Computed values

formula & system & method & remark & doping-induced change in vacuum-level offset (absolute value) [eV] \\
\hline
free-standing (-111) slab of monoclinic (P21/c) ZrO2 with 6 cation layers & with 2 H2O taken up on each face, doped with 1 Ti for Zr per 44 Å² cell, dopants in the middle layers & r²SCAN on r²SCAN+rVV10 geometries & not checked against measurements; sensitive to the arrangement of H & 0.07 \\